First-principles data

1. Mo-doped Σ3 (111)[11̄0] coherent twin grain boundary of fcc Ir, boundary loaded with 1.3 solute atoms per nm²: DFT-r2SCAN (remark: this method missed its lab check) segregation energy from its most stable site in bulk Ir (negative if bound) (most stable site) -0.08 eV
2. amorphous SiO₂ on an amorphous InGaZnO₄ substrate, In atom (bonded to 4 O at 1.99 to 2.42 Å and 1 N at 2.17 Å; bonded to the added N; 0.5 Å into the amorphous SiO2 from the interface) at an O vacancy with added N (charge -1; at the interface) in a stack: PBEsol ΔSCF on HSE06 geometries (remark: atoms' shifts narrowly missed their lab check; one small model of the interface; includes a wider rearrangement of the stack; includes this model's interface dipole) core-level In 3d binding-energy shift (relative to the mean line inside the amorphous InGaZnO4 without the defect) 0.27 eV, initial-state part of the In 3d shift (relative to the mean line inside the amorphous InGaZnO4 without the defect) 0.07 eV, final-state (screening) part of the In 3d shift (relative to the mean line inside the amorphous InGaZnO4 without the defect) 0.20 eV
3. diffusion of W through the fcc Rh lattice: DFT-r2SCAN (remark: this method missed its lab check) migration barrier of the pair of substitutional W and a vacancy on Rh sites 2.44 eV
4. amorphous multicomponent oxide with In, Ga and Zn cations in a mole ratio of 3:2:1, O atom (bonded to 2 In and 1 Zn at 1.98 to 2.12 Å), melt-quench model no. 5, without defects: LAK on r2SCAN geometries (remark: such values missed their lab check; a learned potential made the glass) quadrupole coupling C_Q of ¹⁷O -3.53 MHz